DFT results

Crystal & Space group & System & Method & Remark & Result \\
\hline
α-AlF3(01-12) at its fivefold site & - & reaction Al(NMe2)2* + F* → Al vacancy + AlF(NMe2)2(g) at a top Al atom (originally bonded to 5 F), 1.92 nm² cell & RPBE//r²SCAN+rVV10 & not checked against measurements; a state may be metastable & desorption energy of the etch product 1.84 eV \\
an N dangling bond (backed by two Si) near the interface of Si4O5N2 on Si(001) & - & 3.7 Å into the amorphous Si4O5N2 from interface 2, total charge 0, reaction: N-H + H′2 → N-H′ + HH′ & r2SCAN & one path at one site in one model; only H's modes are counted; not checked against measurements & zero-point correction to the forward barrier (with hydrogen) -0.039 eV; zero-point correction to the forward barrier (with deuterium) -0.028 eV; zero-point correction to the reverse barrier (with hydrogen) -0.077 eV; zero-point correction to the reverse barrier (with deuterium) -0.055 eV; zero-point correction to the reaction energy (with hydrogen) 0.038 eV; zero-point correction to the reaction energy (with deuterium) 0.027 eV \\
amorphous InGaZnO$_4$ cooled from the melt at 3 K/ps & - & 12 non-hydroxyl O atoms (those within 4 Å of the defect) at interstitial H (charge -1; as a hydroxyl; nearest metals Zn at 2.3 Å, Ga at 2.3 Å, In at 2.5 Å, Ga at 2.8 Å and In at 2.8 Å) & r2SCAN & not checked against measurements; a learned potential made the glass; it may ionize in a larger cell; metals trap two of the electrons, and in HSE06 such forms are almost never as stable as charge +1; without the cell's charged background, about 0.2 eV higher per unit of positive charge & mean initial-state O 1s binding-energy shift (relative to the same atoms without the defect) -0.04 eV \\
dimer-reconstructed Si(100)-(2×1) surface with each dimer atom capped by one H & - & etch step (*Si)2(*SiH)SiH + H2O(g) → (*Si)(*SiH)SiH(OH) + *SiH (H2O breaking the Si-Si back bond), simulation cell with a 1.18 nm² cross-section parallel to the surface & r²SCAN+rVV10 & this method missed its lab check on barriers & activation barrier (from the adsorbed state) 1.57 eV; transition-state energy (relative to the separated reactants) 1.32 eV; reverse barrier 1.38 eV; overall barrier (largest rise from any state to a later one) 1.57 eV \\
gaseous RhBr3 & - & name: rhodium tribromide & B2GP-PLYP-D3(BJ)//ωB97X-D3(BJ) & not checked against measurements; a ground state's spin is unsure & adiabatic electron affinity 3.73 eV \\
amorphous Ga-Zn oxide (Ga:Zn = 1:2) & - & O atom (bonded to 1 Ga and 2 Zn; 3.37 Å from the defect) at interstitial H (charge -1; as a hydroxyl; nearest metals Ga at 2.4 Å, Zn at 2.5 Å, Zn at 2.5 Å, Zn at 2.6 Å and Zn at 3.0 Å) & LAK on r²SCAN geometries & such values missed their lab check; a learned potential made the glass; it may ionize in a larger cell; metals trap two of the electrons, and in HSE06 such forms are almost never as stable as charge +1 & quadrupole coupling C_Q of ¹⁷O 4.40 MHz \\
wurtzite CoO(0001) with 5.7 bridging OH per nm² (a model of cobalt's native oxide) & - & HfCl4 adsorbed, 1.40 nm² cell & transition-state theory on HSE06-D3(BJ)//r²SCAN+rVV10 & not checked against measurements; includes a rearrangement of the surface & Arrhenius activation energy of molecular desorption (250 °C) 3.19 eV; log10 of the rate constant of molecular desorption in s⁻¹ (150 °C) -20.9; log10 of the rate constant of molecular desorption in s⁻¹ (250 °C) -13.6; log10 of the rate constant of molecular desorption in s⁻¹ (350 °C) -8.7; log10 of the rate constant of molecular desorption in s⁻¹ (450 °C) -5.2 \\
the gas-phase addition MoO2Cl2 + BH3 → MoH(O)(BH2O)Cl2 & - & - & r²SCAN-D4//ωB97X-D3(BJ) & not checked against measurements & reaction enthalpy at 298 K -79.7 kJ/mol \\
gas-phase reaction CuI → Cu + I & - & - & PBE0-D3(BJ) & - & bond dissociation enthalpy at 298 K 266.7 kJ/mol; reaction entropy at 298 K and 1 bar 91 J/(mol K) \\
gas-phase DEA reaction MoCl(CO)₄ + e⁻ → Mo(CO)₄ + Cl⁻ & - & - & B2GP-PLYP-D3(BJ)//ωB97X-D3(BJ) & not checked against measurements & thermochemical threshold energy at 0 K -0.54 eV \\
a-Al$_2$O$_3$ with a surface OH coverage of 7.2 per nm² & - & reaction Mo(MeCp)(CO)2(NO) → Mo(MeCp)(CO)(NO)* + CO (Mo(MeCp)(CO)2(NO) = dicarbonyl(methylcyclopentadienyl)(nitrosyl)molybdenum) at a full inhibitor layer of (dimethylamino)trimethylsilane (bound by SiMe3(NMe2) + H* → SiC3H9* + C2H7N; 2.7 per nm²), 10 Pa gas pressure, 1.11 nm² cell & transition-state theory on HSE06-D3(BJ)//r²SCAN+rVV10 & not checked against measurements; an unconfirmed saddle; one patch of a glass that a learned potential made; the slab has a lower form; with estimated vibrations & log10 of the net rate per site in s⁻¹, ignoring competing reactions (150 °C) -26.5; log10 of the net rate per site in s⁻¹, ignoring competing reactions (250 °C) -21.9; log10 of the net rate per site in s⁻¹, ignoring competing reactions (350 °C) -18.8 \\
one S atom on free-standing pristine hexagonal bilayer SiO2 & - & - & transition-state theory on HSE06-D3(BJ) on r²SCAN+rVV10 geometries & not checked against measurements; the atom probably desorbs more easily than it passes; rough, by a factor of ten or more; no tunnelling & log10 of the rate of crossing the barrier through the sheet in s⁻¹ (from where it lands, 25 °C) -1.8; log10 of the rate of crossing the barrier through the sheet in s⁻¹ (from where it lands, 400 °C) 5.3 \\
NbBr* + H* → Nb* + HBr* on the silicon-terminated (10$\bar{1}$2) surface of NbSi$_2$ & - & - & rev-vdW-DF2 & this method missed its lab check; only an estimate, as no saddle converged; the top lies below the separated reactants or products & activation barrier from the separately adsorbed reactants 2.49 eV \\
rupture of the silicon–oxygen bond of the low-k organosilicate model compound Si(CH$_3$)$_3$-OSiH$_3$ by HCl in an aqueous medium & - & 3 more waters included explicitly, 1 mol dm⁻³ etchant with its components already associated, proceeds directly with no adduct & r²SCAN-D4/SMD//B3LYP-D4 & this method missed its lab check & Gibbs energy barrier at 25 °C (largest rise from the reactants or any minimum reached first) 100.2 kJ/mol; log10 of the Eyring rate per bond in s⁻¹ (25 °C, 1 mol/L of preassociated etchant) -4.8 \\
4H-SiC & - & Ti–vacancy defect pair (TiSi–VC), 4H polytype, charge -1, spin 1/2, on the hexagonal site of C and the quasi-cubic site of Si, about Cs symmetry, nucleus: C with 4 Si at 1.88 to 1.93 Å, 3.42 Å from the atom with the most spin, mean of 2 alike & DD-PBE0 on HSE06 geometries & - & isotropic ¹³C hyperfine coupling a 45.9 MHz; axial ¹³C hyperfine coupling b (A∥ = a + 2b) 5.79 MHz; net spin on the atom (in its Voronoi cell) 0.066 electrons \\
one extra Al atom in 7% F fluorosilicate glass (SiOF) & - & charge state q = +3, lowest-energy site per supercell, averaged over supercells & r2SCAN & the glass is a bond-switching model & Bader charge of Al 2.60 e; net spin moment 0 μB \\
InSb & F$\bar{4}$3m & under [100] uniaxial tensile stress & r2SCAN & - & strain energy (at 1% tensile strain) 0.4 meV/atom; strain energy (at 2.5% tensile strain) 2.8 meV/atom; strain energy (at 5% tensile strain) 11.5 meV/atom; strain energy (at 7.5% tensile strain) 26.3 meV/atom; strain energy (at 10% tensile strain) 47.0 meV/atom; strain energy (at 12.5% tensile strain) 73.7 meV/atom \\
product complex of the gas-phase ligand exchange GeCl4 + Al(N(CH3)2)3 → GeCl3N(CH3)2 + Al(N(CH3)2)2Cl & - & singlet state & ωB97M-V//ωB97X-D3(BJ) & not checked against measurements & enthalpy at 298 K relative to the separated reactants -168.8 kJ/mol \\
0.463 at.% Sn-substituted Ge (Fd-3m, impurity density 2.0×10²⁰ cm⁻³) & - & non-SOC calculation, ordered array of neutral impurities, host at its undoped r2SCAN lattice constants, conduction band edge defined at L & r2SCAN & not checked against measurements & shift of the valence band edge on doping (aligned at the host's cores) 0.006 eV; spectral weight kept by the valence band edge 100 %; share of the valence band edge on Sn 0.7 %; shift of the conduction band edge on doping (aligned at the host's cores) 0.006 eV; spectral weight kept by the conduction band edge 100 %; share of the conduction band edge on Sn 0.4 % \\
the gas-phase dissociative electron attachment e⁻ + GaMe2(tBu) → GaMe2⁻ + tBu & - & - & ωB97M-V//ωB97X-D3(BJ) & not checked against measurements & thermochemical threshold energy at 0 K 1.75 eV \\
an adlayer of atomic B on Ir(211) & - & 1.09 nm² cell & rev-vdW-DF2 & the surface itself rearranges & work function (11.0 per nm²) 5.56 eV; mean Bader charge per adsorbate (11.0 per nm²) 0.21 e; work function (20.1 per nm²) 5.34 eV; mean Bader charge per adsorbate (20.1 per nm²) 0.16 e \\
gaseous FeCpEt(CO)⁺ & - & doublet, cation of: carbonyl(cyclopentadienyl)(ethyl)iron & PBE0-D3(BJ)//ωB97X-D3(BJ) & - & electronic energy of the quartet relative to the doublet 0.31 eV \\
the gas-phase dissociative electron attachment e⁻ + PH2(NHMe) → PH(NHMe) + H⁻ & - & - & ωB97M-V//ωB97X-D3(BJ) & not checked against measurements & thermochemical threshold energy at 0 K 2.44 eV \\
gas-phase dissociative ionization e⁻ + SnH(NMe2)2 → Sn(NMe2)2 + H⁺ + 2 e⁻ & - & - & B2GP-PLYP-D3(BJ)//ωB97X-D3(BJ) & not checked against measurements & thermochemical threshold energy at 0 K 14.60 eV \\